Calculated properties

Q: What does r²SCAN give for tetragonal LaSi₂Al₂ (space group I4/mmm, no. 139)?
A: The phonon-limited basal-plane resistivity at 300 K is 37.46 uOhm cm, the c-axis ρ_e-ph at 300 K is 24.16 uOhm cm, the dimensionless electron–phonon coupling λ_el-ph is 0.923 and the electron mean free path (EMFP) at 300 K is 4.876 nm.

Q: What does r²SCAN give for tetragonal IrZr₂ (space group I4/mmm, no. 139)?
A: The resistivity ρ at 300 K is 34.8 uOhm cm.

Task: estimate the GGA-PBEsol result for tetragonal AgCd₂Fe (space group P4/mmm, no. 123) (biaxially strained by +3% in the (001) plane).
Answer: average volume per atom 16.8 Å³ per atom

Q: What does r²SCAN give for monoclinic ordered Ga₀.₇₅Al₀.₂₅Sb (space group Pm, no. 6) (remark: without LO-TO splitting)?
A: The highest-frequency Γ mode without LO–TO splitting is 318 1/cm.

Task: estimate the SCAN result for tetragonal Ga₃P₂As (space group I4̄m2, no. 119) (biaxially strained by -3% in the (001) plane).
Answer: strain energy 17.43 meV per atom and average in-plane stress (tensile positive) -4.708 GPa

Task: estimate the HISS result for orthorhombic ordered Al₁.₅Ga₀.₅NAs (space group Cmm2, no. 35).
Answer: electronic density of states near the Fermi level (within about 0.4 eV) 0.068 states/eV per atom

Task: estimate the DFT-LDA result for A15 AuV₃ (space group Pm3̄n, no. 223) (biaxially strained by +1.6% in the (110) plane).
Answer: electronic density of states near the Fermi level (within about 0.2 eV) 1.745 states/eV per atom, strain energy 6.020 meV per atom and average in-plane stress (tensile positive) 4.602 GPa

Task: estimate the PET-OMAD-S (machine-learned potential) result for monoclinic ordered SnS₀.₅Se₀.₂₅Te₀.₂₅ (space group Cm, no. 8) (remark: without LO-TO splitting).
Answer: highest-frequency Γ mode without LO–TO splitting 185 1/cm